DFT results

Task: estimate the r²SCAN result for Zr$_{3}$Si$_{5}$Ge$_{8}$ in Pmm2, orthorhombic.
Answer: calculated band gap 0.0 eV